First-principles data

non-crystalline In-Ga oxide of metal composition In:Ga = 1:2, Ga atom (bonded to 4 O; 3.90 Å from the defect) at interstitial H (charge +1; as a hydroxyl; nearest metals Ga at 2.4 Å, In at 2.6 Å, Ga at 3.1 Å, Ga at 3.2 Å and In at 3.2 Å) / LAK on r²SCAN geometries (remark: such values missed their lab check; a learned potential made the glass; includes a lasting rearrangement of the glass) / quadrupole coupling C_Q of ⁷¹Ga -16.9 MHz
non-crystalline Ga-Zn oxide of metal composition Ga:Zn = 5:1, Ga atom (bonded to 4 O at 1.81 to 1.88 Å) (the highest in coupling of 3 such), quenched, defect-free, sample ID 5 / LAK on r²SCAN geometries (remark: such values missed their lab check; a learned potential made the glass) / quadrupole coupling C_Q of ⁷¹Ga 22.8 MHz
In-Ga-Zn oxide (amorphous, 2:3:1 metal atomic ratio), Ga atom (bonded to 5 O; 3.28 Å from the defect) at an O vacancy (charge 0; the missing O was bonded to 2 In and 1 Ga; nearest metals Ga at 1.5 Å, In at 2.4 Å, In at 2.5 Å, Zn at 2.9 Å and Ga at 2.9 Å) / HSE06 on r²SCAN geometries (remark: such values missed their lab check; a learned potential made the glass) / quadrupole coupling C_Q of ⁷¹Ga 21.8 MHz
amorphous In-Ga oxide (In:Ga = 3:1), Ga atom (bonded to 4 O; 2.26 Å from the defect) at an O vacancy (charge +2; the missing O was bonded to 2 In and 1 Ga; nearest metals Ga at 2.3 Å, In at 2.5 Å, In at 2.5 Å, Ga at 2.6 Å and In at 2.9 Å) / LAK on r²SCAN geometries (remark: such values missed their lab check; a learned potential made the glass) / quadrupole coupling C_Q of ⁷¹Ga 17.2 MHz
In-Ga-Zn oxide (amorphous, 1:4:1 metal atomic ratio), Ga atom (bonded to 4 O at 1.83 to 1.87 Å) (the 3rd highest in coupling of 3 such), quenched, defect-free, sample ID 6 / LAK on r²SCAN geometries (remark: such values missed their lab check; a learned potential made the glass) / quadrupole coupling C_Q of ⁷¹Ga -18.5 MHz
non-crystalline Ga-Zn oxide of metal composition Ga:Zn = 1:1, Ga atom (bonded to 5 O; 2.95 Å from the defect) at an O vacancy with one H 4.0 Å away (charge -1; as H on metal; the missing O was bonded to 2 Ga and 2 Zn; the metals nearest to the vacant site are Ga at 1.3 Å, Zn at 1.8 Å, Zn at 2.1 Å, Zn at 3.2 Å and Zn at 3.4 Å) / LAK on r²SCAN geometries (remark: such values missed their lab check; a learned potential made the glass; metals trap two of the electrons) / quadrupole coupling C_Q of ⁷¹Ga 21.1 MHz
non-crystalline Ga-Zn oxide of metal composition Ga:Zn = 1:2, Ga atom (bonded to 4 O; 3.76 Å from the defect) at interstitial H (charge -1; as a hydroxyl; nearest metals Zn at 2.4 Å, Zn at 2.4 Å, Zn at 2.7 Å, Zn at 2.9 Å and Ga at 3.3 Å) / HSE06 on r²SCAN geometries (remark: such values missed their lab check; a learned potential made the glass; metals trap two of the electrons, and in HSE06 such forms are almost never as stable as charge +1; includes a lasting rearrangement of the glass) / quadrupole coupling C_Q of ⁷¹Ga 9.8 MHz
amorphous In-Ga oxide (In:Ga = 1:1), Ga atom (neighbours O at 1.84, 1.88 and 1.90 Å; H at 1.54 Å; nearest metal In at 3.02 Å; 1.54 Å from the defect) at an O vacancy with one H 3.7 Å away (charge -1; as H on metal; the missing O was bonded to 1 In and 2 Ga; the metals nearest to the vacant site are In at 1.5 Å, In at 2.0 Å, In at 2.4 Å, In at 3.3 Å and Ga at 3.3 Å) / HSE06 on r²SCAN geometries (remark: such values missed their lab check; a learned potential made the glass; it may ionize in a larger cell; metals trap two of the electrons, and in HSE06 such forms are almost never as stable as charge +1) / quadrupole coupling C_Q of ⁷¹Ga -32.7 MHz / field-gradient asymmetry η 0.10